* monoclinic Cd<sub>3</sub>PFI<sub>2</sub> (space group Pm): PBEsol bulk modulus K 21 GPa
* orthorhombic HfTaAl<sub>2</sub> (space group Cmmm), on the lattice of TiTaAl2: PBEsol (remark: without LO-TO splitting) top zone-centre optical mode 356 1/cm